DFT results

compound & symmetry & system & functional & remark & result \\
\hline
IGZO & P2/m & tin–vacancy complex (Sn_In–V_Zn), Ga/Zn row ordering, q = 0, S = 1/2, In site (6 × O, mean distance 2.19 Å), ~C1 symmetry & DD-PBE0 on HSE06 geometries & this charge is never the stable one & spin population summed over all Ga atoms -0.01 electrons; spin population summed over all In atoms 0.00 electrons; spin population summed over all O atoms 1.01 electrons; spin population summed over all Sn atoms 0.00 electrons; spin population summed over all Zn atoms 0.01 electrons \\
quartz (silicon dioxide) & P3_221 & gallium atom occupying a silicon lattice site (Ga_Si), q = +1, S = 1, approximate C1 symmetry & HSE06 & HSE06, which gave the structure, may spread the hole too far & spin population summed over all Ga atoms -0.01 electrons; spin population summed over all O atoms 2.05 electrons; spin population summed over all Si atoms -0.04 electrons \\
wurtzite GaN & P63mc & vacancy of Ga, charge -1, spin 1, about Cs symmetry & DD-PBE0 on HSE06 geometries & - & spin population summed over all Ga atoms -0.02 electrons; spin population summed over all N atoms 2.02 electrons \\
zincblende gallium(III) phosphide & - & oxygen atom occupying a phosphorus lattice site (O_P), S = 1/2 center, net charge 0, symmetry ~C3v & PBEsol on HSE06 geometries & - & spin population summed over all Ga atoms 0.57 electrons; spin population summed over all O atoms 0.10 electrons; spin population summed over all P atoms 0.33 electrons \\
diamond cubic Si & Fd-3m & Ga on Si's site next to In on Si's site, charge -1, spin 1/2, about C3v symmetry & PBEsol on HSE06 geometries & - & spin population summed over all Ga atoms 0.23 electrons; spin population summed over all In atoms 0.19 electrons; spin population summed over all Si atoms 0.59 electrons \\
beta-Ga2O3 & C2/m & Ti on Ga's site next to a vacancy of Ga, charge 0, spin 1, on the Ga site with 4 O at a mean 1.84 Å and the Ga site with 4 O at a mean 1.84 Å, about C2h symmetry & PBEsol on HSE06 geometries & - & spin population summed over all Ga atoms -0.03 electrons; spin population summed over all O atoms 2.03 electrons; spin population summed over all Ti atoms 0.00 electrons \\